When LiTaWO6 (space group P4_2nm, No. 102) is calculated with r2SCAN, of the electrons alone, at long wavelengths, the RI is 2.343 and the double refraction is 0.032.
When Cs2AgI5 (space group Pm, No. 6) is calculated with HSE, the theoretical minimum direct energy gap is 1.89 eV.
When Zr5Sb3P (space group P6_3/mcm, No. 193) is calculated with a learned potential, quasi-harmonic to first order, on a structure that the potential relaxed and DFT didn't, the αc (300 K, MLIP) is 14.7 ppm/K.
We ran derived from perturbation theory for the dielectric response (r2SCAN) on ScTeCl (space group Cccm, No. 66) and found that its largest principal refractive index is 2.95 and its maximum principal value of the scandium Born effective charge tensor is 5.20 e.
We ran HSE on PbCeV2O8 (space group I-4m2) and found that its theoretical energy band gap is 1.70 eV.
When NaLiS (space group P4/nmm, No. 129) (temperature: 300, bands: hse06, carriers: holes, doping: 19) is calculated with AMSET (r2SCAN's bands fitted to HSE06's, with spin-orbit coupling), the AMSET hole mobility along the second-best axis at room temperature is 7 cm²/(V s), the fraction of hole scattering due to polar phonons in the pure crystal at room temperature is 97 %, the intrinsic hole–polar-phonon scattering rate at room temperature is 247.0 per ps, the σ (p = 10¹⁹ cm⁻³, 300 K, AMSET) is 11 S/cm and the p-type Seebeck coefficient S (10¹⁹ cm⁻³, 300 K, AMSET) is 424 μV/K.
We ran rev-vdW-DF2 on Hg2I2ClF (space group Cm, No. 8) and found that its net spin moment is 0.00 Bohr magnetons per atom.
We ran r²SCAN on Heusler YPd2Pb (space group Fm-3m) and found that its crystallographic density Dx is 10.55 g/cm3, its E_hull (compound itself excluded from the hull) is 11 meV/atom, its E_coh is 4.53 eV atom⁻¹ and its electronic density of states at the Fermi level N(EF) is 0.46 per eV per atom.